At the hybrid DFT (HSE06) level, Se4Sn3Zn in No. 166 shows a computed energy gap of 0.00 eV.
At the DFT (r2SCAN) level, AlLaOSi in No. 186 (under 5 GPa) shows a volume of 18.8 A^3/atom.